Calculated properties

Compound & Space group & System & Functional & Remark & Result \\
\hline
amorphous 2:1:2 indium-gallium-zinc oxide & - & O atom (bonded to 1 Ga and 3 Zn; 2.72 Å from the defect) at an O vacancy holding one H (charge +1; as H on metal; the missing O was bonded to 1 In, 1 Ga and 2 Zn; nearest metals Zn at 2.0 Å, Zn at 2.0 Å, Ga at 2.2 Å, In at 2.9 Å and Zn at 3.1 Å) & HSE06 on r2SCAN geometries & such values missed their lab check; a learned potential made the glass; includes a lasting rearrangement of the glass & ¹⁷O QCC (C_Q) -4.20 MHz \\
(101) surface of α-cristobalite SiO$_2$ with 4.9 Q³ silanols/nm² & - & band of the bend of OH bonded to Si (one mode per cell) at the reacting site after the step O-H* + InMe3 → O-InMe2* + CH4, simulation cell of 1.6 nm² & PBEsol & such values missed their lab check in r2SCAN+rVV10; the product may have lower forms & harmonic wavenumber 1085 cm^-1 \\
clean Rh(111) & - & I atom (bonded to 3 Rh of the surface; one of 3 alike) of reacted SiI4 (split into ISi (on Rh) and 3 × I (on Rh)), 1.01 nm⁻² coverage & r2SCAN+rVV10 & other products may be lower & closest I–Rh contact distance to the surface 2.65 Å; maximum I–Rh bond distance to the substrate 2.69 Å; height above the topmost non-hydrogen atom of the adsorbate-free surface 2.2 Å \\
CH$_3$CH$_2$CHC on CsCl-type RuSi(110) terminated by both Ru and Si & - & - & optB88-vdW//rev-vdW-DF2 & the same calculation in rev-vdW-DF2 missed its lab check & formation energy w.r.t. CH$_4$(g) + H$_2$(g) 3.17 eV \\
amorphous InGaZnO4 of low density (4.75 g/cm³) & - & Zn atom (bonded to 4 O; 3.54 Å from the defect) at an O vacancy (charge 0; the missing O was bonded to 1 In and 3 Zn; nearest metals Zn at 1.6 Å, In at 1.6 Å, Zn at 2.3 Å, Zn at 3.0 Å and Zn at 3.1 Å) & HSE06 on r2SCAN geometries & such values missed their lab check; a learned potential made the glass; includes a lasting rearrangement of the glass; the sign means little, as η is near 1 & QCC C_Q for Zn-67 -23.8 MHz \\
NiAl & Pm-3m & in tension along [211], other stresses relaxed & PBEsol & not checked against measurements & engineering tensile strain at peak stress 20 % \\
aqueous conversion of [Sn(OH)2(H2O)4]²⁺ (octahedral, singlet) to [Sn(OH)2(H2O)5]²⁺ (pentagonal bipyramidal, singlet) & - & balanced with H2O(l) & ωB97M-V/SMD//B3LYP-D4 with 12 explicit outer waters and a learned potential's vibrations & not checked against measurements; unsure by about 10 kJ/mol & ΔG°(25 °C) 34.0 kJ/mol \\
clean Co(0001) & - & reaction [C2H3O2]* + Hf(NMe2)4 → NMe2* + [C2H3O2]Hf(NMe2)3* (Hf(NMe2)4 = tetrakis(dimethylamido)hafnium) at a full inhibitor layer of acetic acid (bound by AcOH → C2H3O2* + ½ H2; 6.8 per nm²), supercell area of 1.47 nm² & optB88-vdW//r2SCAN+rVV10 & not checked against measurements; from a constrained structure, not a true saddle & E$_{TS}$ − E(separated reactants) 2.23 eV; transition-state energy relative to the adsorbed state 3.04 eV \\
gaseous Sn(O2CH)2 & - & name: bis(formato)tin & ωB97M-V//ωB97X-D3(BJ) & - & spin multiplicity of the ground state 1 \\
polar orthorhombic (Pca21) ZrO2 with Ce on 6.25% of the cation sites & - & (001) film at -2% biaxial strain, one quasi-random Zr30Ce2O64 cell & r2SCAN & not checked against measurements & computed E$_{gap}$ (counting any defect levels) 2.42 eV \\
near-interface O vacancy in Al$_2$O$_3$/Al$_{0.25}$Ga$_{0.75}$N(0001) & - & Ga-face (0001) Al$_{0.25}$Ga$_{0.75}$N/amorphous Al$_2$O$_3$ interface 1, 0.8 Å on the a-Al$_2$O$_3$ side, bonded to 2 Al + 1 Ga & r2SCAN & one site in one model; a nearby site is lower; a lower state of another sort isn't counted; a lower structure may be missing; the same calculation in HSE06 missed its lab check & effective correlation energy U for defect charge q = +1 -0.02 eV \\
C & Fd-3m & vacancy of C next to a vacancy of C, in its lowest form at each charge & HSE06 & - & formation enthalpy change ΔH$_f$ of the defect (q = -2, E$_F$ = E$_{VBM}$) at -1.5% hydrostatic volumetric strain -15 meV; formation enthalpy change ΔH$_f$ of the defect (q = -2, E$_F$ = E$_{VBM}$) at +1.5% hydrostatic volumetric strain -6 meV; ΔE$_f$ at -2% biaxial strain in the (001) plane, lowest-energy defect orientation, q = -2, E$_F$ = E$_{VBM}$ -423 meV; ΔE$_f$ at +2% biaxial strain in the (001) plane, lowest-energy defect orientation, q = -2, E$_F$ = E$_{VBM}$ -610 meV; formation energy at -1% strain under [110] uniaxial stress relative to the unstrained crystal, charge state -2, energetically most favourable orientation, Fermi level at the valence band maximum -130 meV; formation energy at +1% strain under [110] uniaxial stress relative to the unstrained crystal, charge state -2, energetically most favourable orientation, Fermi level at the valence band maximum -151 meV \\
the aqueous oxidation of the Si-Si bond of Si(SiH3)(PH2)(OH)-SiH3 (a cluster model of silicon with phosphorus) by H2O2 & - & 3 further explicit waters, etchant at 1 mol/L, multistep oxidation & B3LYP-D4/C-PCM & this method missed its lab check & rise in G at 25 °C evaluated between the same two points as the ωB97M-V barrier 118.8 kJ/mol \\
gas-phase ion-pair formation e⁻ + CuCp2 → CuCp⁺ + Cp⁻ + e⁻ & - & - & PBE0-D3(BJ)//ωB97X-D3(BJ) & not checked against measurements & thermochemical threshold E$_{th}$(0 K) 7.79 eV \\
rutile (titanium(IV) oxide) & - & $\mathrm{Ga_{Ti}}$ & DD-RSH-CAM & - & d$_{min}$(Ga–O), q = +1 1.86 Å; off-center displacement of Ga (charge state +1) 0.29 Å; d$_{min}$(Ga–O), q = 0 1.92 Å; off-center displacement of Ga (charge state 0) 0.09 Å; d$_{min}$(Ga–O), q = -1 1.97 Å; off-center displacement of Ga (charge state -1) 0.00 Å \\
cleavage of the Si–O bond by H$_2$SO$_4$ in water for the Si(OSiH$_3$)$_2$F-OSiH$_3$ cluster model of SiO$_2$ & - & explicit solvation by 3 extra waters, 1 molar etchant in preassociated form, associative channel & LC-ωPBE-D3(BJ)/SMD//B3LYP-D4 & this method missed its lab check; the change with temperature is unreliable & log10(k$_{Eyring}$/s⁻¹) per bond at 80 °C with 1 mol/L pre-associated etchant 0.1; log10(k$_{Eyring}$/s⁻¹) per bond at 160 °C with 1 mol/L pre-associated etchant 0.5 \\
gas-phase reaction SnMe(NMe2)3 + HF → SnMeF(NMe2)2 + HNMe2 & - & - & ωB97M(2)//PBE0-D3(BJ) & not checked against measurements; the reactants first form a complex; the barrier from the reactants' complex may be much higher & Δ‡H (one step, 298 K, from separated reactants) -56.6 kJ/mol \\
RbIn$_4$ & I4/mmm & r2SCAN-relaxed structure & r2SCAN + Boltzmann transport with a constant mean free path & this method missed its lab check; the bands' parts of the mean Hall coefficient nearly cancel, so unequal scattering could change even its sign; so anisotropic that a polycrystal's value can lie far from the mean & apparent Hall density at T = 295 K based on the magnitude of the average R$_H$ 2.64 ×10²² cm⁻³; Hall mobility per nm of mean free path at 295 K 1.06 cm2/V·s \\
reaction Co(CO)* → Co* + CO* on Co/Si-terminated CoSi(100) precovered with 9.4 SiCl per nm² & - & A = 1.17 nm² & rev-vdW-DF2 & this method missed its lab check on clean surfaces' barriers; the layer rearranges into a higher form than its reference, and a lower one may exist; the barrier may be too high, as the path starts above the reactants' lowest state & activation barrier relative to the adsorbed reactant 1.66 eV; transition-state energy relative to the separately adsorbed products 1.45 eV \\
[MoO$_2$F(OH)(H$_2$O)$_2$] in water & - & geometry: distorted octahedral, multiplicity: 1 & ωB97M-V/SMD//B3LYP-D4 with no outer waters & - & Mo–F Wiberg bond index 0.55; min. Wiberg BO for Mo–O(oxo) 1.73; maximum Mo–O(oxo) Wiberg bond index (WBI) 1.76; Wiberg index W_Mo–OH 0.78; lowest Mo–OH2 Wiberg bond index 0.17; greatest Mo–O$_w$ Wiberg index among the water ligands 0.19 \\
single gas-phase pair of neutral O and Na atoms & - & lowest-energy state found, zero impact parameter, as a function of c.m. collision energy & scalar-relativistic CCSD(T) & not checked against measurements & r$_{min}$(E = 1 eV) 1.423 Å; r$_{min}$(E = 3 eV) 1.340 Å; r$_{min}$(E = 30 eV) 0.908 Å; r$_{min}$(E = 100 eV) 0.649 Å; r$_{min}$(E = 300 eV) 0.4652 Å; r$_{min}$(E = 1000 eV) 0.2926 Å \\
freestanding (101)-oriented HfO$_2$ thin film 10 cation layers thick, cut from the ferroelectric orthorhombic Pca2_1 phase & - & polar axis ∥ c, adsorbate-free & PBEsol on r2SCAN+rVV10 geometries & not checked against measurements; includes the effect of the field from its faces' net charge; it may have no barrier to the lower form; only metastable & surface excess energy per unit area relative to the parent crystal, averaged over both sides 2.062 J/m²; excess energy over the monoclinic bulk crystal (space group P21/c) 528.4 meV per cation \\
the second transition state in the aqueous cleavage of the Si-N bond of Si(NHSiH3)2F-NHSiH3 (a cluster model of silicon nitride) by NH3 & - & 3 further explicit waters, etchant at 1 mol/L, associative path; at this point: H transfer & B3LYP-D4/C-PCM & - & Si(central)–N(leaving) bond length 1.884 Å; abs(ν$_{imag}$) 947 cm^-1 \\
dissociative attachment process e + IrFCl₃ → F + IrCl₃⁻ in the gas phase & - & - & CCSD(T)//ωB97X-D3(BJ) & not checked against measurements; a ground state's spin is unsure & thermochemical threshold E$_{th}$(0 K) -0.36 eV \\
rutile-type TiO$_2$ with 2 substitutional Al on the Ti sublattice and 1 vacancy on the O sublattice per 8-formula-unit cell & - & lowest-energy config. found, (001) film, +1% biaxial strain, SG Cm, ideal rutile axes a ≤ b, single-domain, 0 K, const. strain & PBEsol & the same calculation in r2SCAN+rVV10 missed its lab check; undoped rutile TiO2 comes out much too soft & lowest principal static k-value 25.4; intermediate principal static dielectric constant 31.2; highest principal value of the static permittivity tensor 82.6 \\
amorphous InGa$_3$Zn$_2$O$_8$ capped with amorphous HfO$_2$ & - & Zn atom (bonded to 5 O at 1.96 to 2.20 Å; 2.7 Å into the amorphous InGa3Zn2O8 from the interface) in a stack & r2SCAN ΔSCF on HSE06 geometries & atoms' shifts narrowly missed their lab check; one small model of the interface & core-level shift (CLS) of Zn 2p from its mean binding energy at interior sites of the amorphous InGa$_3$Zn$_2$O$_8$ -0.12 eV \\
dissociation of adsorbed BHCl into adsorbed BCl and H on Mo(321) & - & - & harmonic transition-state theory on optB88-vdW//rev-vdW-DF2 & the same calculation in rev-vdW-DF2 missed its lab check on barriers & log10 k$_f$(200 °C) in s⁻¹ 10.1; log10 k$_f$(300 °C) in s⁻¹ 10.6; log10 k$_f$(400 °C) in s⁻¹ 11.0; log10 of the reverse rate coefficient in s⁻¹ per surface site at 300 °C, for unit coverages of the reacting species 5.2 \\
surface reaction MoI$_4$(ads) + SiI$_3$(ads) → MoI$_3$(ads) + SiI$_4$(ads) on Si-terminated Mo$_3$Si(110) & - & - & harmonic transition-state theory on rev-vdW-DF2 & this method missed its lab check on barriers; close to its periodic image, so may depend on the cell's size & log10 of the forward reaction rate per site in s⁻¹ at unit coverages and 200 °C 3.0; log10 of the forward reaction rate per site in s⁻¹ at unit coverages and 300 °C 4.7; log10 of the forward reaction rate per site in s⁻¹ at unit coverages and 400 °C 5.9; log10 of the reverse rate coefficient in s⁻¹ per surface site at 300 °C, for unit coverages of the reacting species 1.8 \\
hydroxylated m-ZrO$_2$($\bar{1}$11) with 4.5 bridging OH/nm² & - & reaction [C2H3O2]* + Ru(tmm)(CO)3 → [C2H3O2]Ru(tmm)(CO)2* + CO (Ru(tmm)(CO)3 = tricarbonyl(trimethylenemethane)ruthenium) at a full inhibitor layer of acetic acid (bound by AcOH + OH* → C2H3O2* + H2O; 4.5 per nm²), less one molecule per cell,, cell footprint 1.33 nm², gas pressure set to 10 Pa & transition-state theory on r2SCAN+rVV10 & not checked against measurements; an unconfirmed saddle; with estimated vibrations & log10 of the prefactor of the reaction from the adsorbed state in s⁻¹ at 250 °C 13.2; log10 of the first-order rate constant for reaction of the adsorbed species, in s⁻¹, at 250 °C -6.0 \\
α-Al2O3 & R-3c & P on Al's site, charge -1, spin 1/2, about C3 symmetry, nucleus: P with 3 O at 1.88 to 1.90 Å, part of the defect and with the most spin & PBEsol on HSE06 geometries & the isotropic part lacks core polarization; in a test radical the isotropic part was over 25% off the all-electron value & ³¹P isotropic hyperfine interaction a$_{iso}$ -79.8 MHz; axial hyperfine parameter b of phosphorus-31 (with A∥ = a + 2b) 317 MHz \\
gaseous Co(acac)⁻ & - & anion of: (acetylacetonato)cobalt & ωB97M-V//ωB97X-D3(BJ) & - & spin multiplicity of the ground state 4 \\
β-PdBi & - & geometry optimized at the r²SCAN level, axis convention b < a < c & r2SCAN + spin-orbit coupling + Boltzmann transport with a constant mean free path & the same calculation in r2SCAN missed its lab check & apparent Hall density at T = 295 K based on the magnitude of the average R$_H$ 3.44 ×10²² cm⁻³; Hall mobility per nm of mean free path at 295 K 1.15 cm2/V·s \\